Calculated properties

At the MACE-MPA-0 (machine-learned potential) level, AgLuSi [P-62m] (+2.25% shear deformation between [1-100] and [11-20]) shows an energy relative to the unstrained cell of 1.698 meV/atom and a shear stress of 1.263 GPa.
At the MACE-MPA-0 (machine-learned potential) level, CoMnRhSi [F-43m] (-1% isotropic strain within the (001) plane) shows an energy relative to the unstrained cell of 1.299 meV/atom and a mean in-plane stress, positive in tension of -1.617 GPa.
According to PET-OMat-S (machine-learned potential), Fe14MnSi [Cmmm] (uniaxial [100] strain of +1.5%) has an energy relative to the unstrained cell of 1.085 meV/atom and a uniaxial stress, positive in tension of 2.016 GPa.
At the EAM (force field) level, Mo2Co [I4/mcm] (-0.75% uniaxial strain along [110]) shows an energy relative to the unstrained cell of 0.921 meV/atom and a uniaxial stress, positive in tension of -2.743 GPa.
According to PET-OMAD-S (machine-learned potential), Ti2NbCo8Al [Fmmm] (+2% biaxial strain in the (001) plane, other dimensions held) has an energy relative to the unstrained cell of 13.08 meV/atom and a mean in-plane stress, positive in tension of 8.745 GPa.
At the SevenNet-l3i5 (machine-learned potential) level, Ag2CuPO4 [P1] (-0.8% uniaxial strain along [001]) shows an energy relative to the unstrained cell of 0.119 meV/atom and a uniaxial stress, positive in tension of -0.359 GPa.
According to MACE-MPA-0 (machine-learned potential), Au3Fe2Ir2Pt [Pmmm] (-0.8% isotropic strain within the (010) plane) has an energy relative to the unstrained cell of 1.341 meV/atom and a mean in-plane stress, positive in tension of -1.789 GPa.
According to DFT (PBEsol), silver lanthanum double tungstate (LaAgW2O8) [I-4] (uniaxial [110] strain of +0.5%) has an energy relative to the unstrained cell of 0.042 meV/atom and a uniaxial stress, positive in tension of 0.292 GPa.
At the PET-MAD-S 1.6 (machine-learned potential) level, Co4Si4Zr3 [Immm] (-0.8% isotropic strain within the (001) plane) shows an energy relative to the unstrained cell of 2.083 meV/atom and a mean in-plane stress, positive in tension of -2.990 GPa.
At the MEAM (force field) level, L12 PdCu3 [Pm-3m] (-1% uniaxial strain along [111]) shows an energy relative to the unstrained cell of 0.778 meV/atom and a uniaxial stress, positive in tension of -2.059 GPa.
According to PET-OMat-S (machine-learned potential), CrPt5 [Pm] (uniaxial [010] strain of -1.2%) has an energy relative to the unstrained cell of 1.461 meV/atom and a uniaxial stress, positive in tension of -2.587 GPa.
At the PET-OMat-S (machine-learned potential) level, Ba5In8La2Sr [I4/mmm] (+2% isotropic strain within the (100) plane) shows an energy relative to the unstrained cell of 5.260 meV/atom and a mean in-plane stress, positive in tension of 1.144 GPa.